First-principles data

According to HSE06, the point defect S(O) in cubic indium oxide (remark: a further charge may be stable) has a highest stable charge of 6 e and a lowest stable charge of 0.00 e. At the HSE06 level, the point defect Na(Ga) in indium gallium zinc oxide in R3m, #160 (remark: a further charge may be stable) shows a highest stable charge of 0.00 e and a lowest stable charge of -2 e. At the DD-RSH-CAM level, the point defect Pt(i) in ZB indium arsenide (remark: a lower state may be missing; a further charge may be stable; this method missed its lab check) shows a highest stable charge of 1 e and a lowest stable charge of 0.00 e. At the HSE06 level, the point defect Cr(i) in 3R-molybdenum disulfide (remark: a lower state may be missing; this method missed its lab check) shows a highest stable charge of 2 e and a lowest stable charge of 0.00 e. At the r2SCAN with HSE06 band edges level, the point defect O(i) in boron nitride in F-43m, #216 (remark: a lower state may be missing) shows a highest stable charge of 1 e. According to DD-RSH-CAM, the point defect Be(W) in 2H-tungsten diselenide in P63/mmc, #194 (remark: a further charge may be stable) has a highest stable charge of 0.00 e. According to r2SCAN with HSE06 band edges, the point defect Zr(Ge) in α-quartz germanium dioxide has a highest stable charge of 2 e and a lowest stable charge of 0.00 e. At the DD-RSH-CAM level, the point defect Cr(i) in 3C-gallium phosphide (remark: a lower state may be missing; a charge may not be stable; this method missed its lab check) shows a highest stable charge of 2 e. At the DD-RSH-CAM level, the point defect F(i) in rhombohedral antimony telluride (remark: a lower state may be missing; this method missed its lab check) shows a highest stable charge of 0.00 e and a lowest stable charge of -1 e. At the r2SCAN with HSE06 band edges level, the point defect Ca(Si) in ordered Ge0.25Si0.75 in P-4m2, #115 (chemically ordered alloy, 2g lattice site, coordination shell of 2 Si and 2 Ge with mean radius 2.38 Å) (remark: a further charge may be stable; this method missed its lab check) shows a highest stable charge of 0.00 e. At the DD-RSH-CAM level, the point defect Re(Al) in wurtzite aluminum nitride in P63mc, #186 shows a highest stable charge of 4 e. At the DD-RSH-CAM level, the point defect F(i) in sphalerite zinc selenide (remark: a lower state may be missing; this method missed its lab check) shows a highest stable charge of 1 e and a lowest stable charge of -1 e. According to HSE06, interstitial B in 3C-SiC in F-43m (remark: a lower state may be missing; this method missed its lab check) has a highest stable charge of 3 e and a lowest stable charge of 0.00 e. At the r2SCAN with HSE06 band edges level, the point defect Mg(i) in ceria (CeO2) (remark: a lower state may be missing; a further charge may be stable) shows a highest stable charge of 2 e and a lowest stable charge of 0.00 e. According to DD-RSH-CAM, the point defect Cl(i) in tetragonal tin monoxide (remark: a lower state may be missing; this method missed its lab check) has a highest stable charge of 1 e and a lowest stable charge of 0.00 e. At the r2SCAN with HSE06 band edges level, La on Cu's site in Cu2O in Pn-3m (remark: a further charge may be stable) shows a highest stable charge of 2 e and a lowest stable charge of 1 e. At the HSE06 level, the point defect Na(i) in ordered Hf0.5Zr0.5O2 in P21, #4 (ordered phase of the alloy) (remark: the carriers may be the host's own; a lower state may be missing; a further charge may be stable; this method missed its lab check) shows a highest stable charge of 1 e and a lowest stable charge of 0.00 e. According to HSE06, the point defect Ta(Ti) in tetragonal lead titanate in P4mm, #99 (remark: a further charge may be stable; this method missed its lab check) has a highest stable charge of 1 e and a lowest stable charge of 0.00 e. According to r2SCAN with HSE06 band edges, the point defect Pd(Si) in alpha-silicon nitride in P31c, #159 (Wyckoff position 6c, coordinated by 4 N at an average distance of 1.74 Å) (remark: a charge may not be stable; the carriers may be the host's own) has a highest stable charge of 2 e. At the HSE06 level, the point defect Li(i) in hexagonal molybdenum disilicide (remark: a lower state may be missing; this method missed its lab check) shows a highest stable charge of 1 e and a lowest stable charge of 0.00 e. According to HSE06, P on Se's site in As2Se3 in C2/m (on the 4i site with 3 As neighbours at a mean 2.64 Å) (remark: this method missed its lab check) has a highest stable charge of 1 e and a lowest stable charge of -1 e. According to DD-RSH-CAM, the point defect Ta(i) in cubic boron arsenide in F-43m, #216 (remark: a lower state may be missing; a charge may not be stable; this method missed its lab check) has a highest stable charge of 2 e. According to r2SCAN with HSE06 band edges, the point defect In(Mg) in rutile magnesium fluoride in P42/mnm, #136 (remark: this method missed its lab check) has a highest stable charge of 1 e and a lowest stable charge of -1 e. According to DD-RSH-CAM, the point defect Al(i) in cubic diamond (carbon) (remark: a lower state may be missing; this method missed its lab check) has a highest stable charge of 3 e and a lowest stable charge of -2 e.